Calculated properties

compound & space group & system & functional & remark & result \\
\hline
corundum (Al$_2$O$_3$) & - & $\mathrm{La_{Al}}$–$\mathrm{V_{O}}$ pair, spin state with total moment 1 μB for defect charge -1 and 0 μB for defect charge -2 & HISS & the spin is unsure; such values missed their lab check & PL band width W(0 K) for hole capture by the -2 state 0.67 eV \\
HfZrO4 & Pc & interstitial N, net spin 0 μB at charge +3 and 1 μB at charge +2, in a metastable form at charge +3 & HISS & such values missed their lab check & full width at half maximum of the emission band at 0 K for electron capture at charge +3 0.53 eV \\
4H-SiC & - & $\mathrm{P_{C}}$–$\mathrm{V_{C}}$ pair, C_h–C_k site pair, M(q = +1) = 0 μ_B, M(q = 0) = 1 μ_B & hybrid DFT (HSE06) & one charge is never the lowest (negative U); such values missed their lab check & PL band width W(0 K) for hole capture by the 0 state 0.40 eV \\
C & #227 & $\mathrm{C_{i}}$–$\mathrm{H_{i}}$ pair, spin state with total moment 1 μB for defect charge 0 and 0 μB for defect charge -1 & hybrid DFT (HSE06) & such values missed their lab check & full width at half maximum of the emission band at 0 K for electron capture at charge 0 0.17 eV; PL band width W(0 K) for hole capture by the -1 state 0.18 eV \\
tetragonal SrTiO$_3$ & - & $\mathrm{Co_{Ti}}$, spin state with total moment 4 μB for defect charge -1 and 3 μB for defect charge -2 & hybrid DFT (HSE06) & depends on the cell's size; may include a distortion of the host itself; such values missed their lab check & PL band width W(0 K) for hole capture by the -2 state 0.52 eV \\
wurtzite AlN & P63mc & Sr on Al's site, net spin 1 μB at charge 0 and 0 μB at charge -1 & HISS & such values missed their lab check & full width at half maximum of the emission band at 0 K for electron capture at charge 0 0.53 eV; PL band width W(0 K) for hole capture by the -1 state 0.52 eV \\
monoclinic HfO$_2$ & - & $\mathrm{Ti_{Hf}}$–$\mathrm{N_{i}}$ pair, total spin moment of 0 μB in the +3 charge state and 1 μB in the +2 charge state, with a metastable structure in the +3 charge state & HISS & such values missed their lab check & full width at half maximum of the emission band at 0 K for electron capture at charge +3 0.64 eV \\
alpha-quartz SiO$_2$ & #154 & $\mathrm{C_{Si}}$–$\mathrm{V_{O}}$ pair, spin state with total moment 1 μB for defect charge -1 and 0 μB for defect charge -2 & hybrid DFT (HSE06) & it has rearranged away from the named sites; such values missed their lab check & PL band width W(0 K) for hole capture by the -2 state 0.63 eV \\
cubic In$_2$O$_3$ & - & $\mathrm{Br_{O}}$, spin state with total moment 1 μB for defect charge +2 and 0 μB for defect charge +1 & HISS & such values missed their lab check & full width at half maximum of the emission band at 0 K for electron capture at charge +2 0.46 eV \\
beta-Si$_3$N$_4$ & #176 & $\mathrm{B_{Si}}$–$\mathrm{Si_{N}}$ pair, at the N site with 3 Si neighbors (average distance 1.73 Å), spin moment 0 μB in the +2 charge state and 1 μB in the +1 charge state & DFT (r2SCAN) & such values missed their lab check & full width at half maximum of the emission band at 0 K for electron capture at charge +2 0.62 eV \\
diamond cubic Si & Fd-3m & C on Si's site next to N on Si's site, net spin 1 μB at charge 0 and 0 μB at charge -1 & DFT (r2SCAN) & such values missed their lab check & full width at half maximum of the emission band at 0 K for electron capture at charge 0 0.13 eV; PL band width W(0 K) for hole capture by the -1 state 0.12 eV \\
argutite (GeO$_2$) & - & $\mathrm{Cu_{Ge}}$, spin state with total moment 2 μB for defect charge -1 and 1 μB for defect charge -2 & hybrid DFT (HSE06) & such values missed their lab check & PL band width W(0 K) for hole capture by the -2 state 0.58 eV \\
ZnO & - & $\mathrm{As_{O}}$, total spin moment of 1 μB in the +2 charge state and 2 μB in the +1 charge state, with a metastable structure in the +2 charge state & hybrid DFT (HSE06) & one charge is never the lowest (negative U); a lower electronic state was found; such values missed their lab check & full width at half maximum of the emission band at 0 K for electron capture at charge +2 0.36 eV \\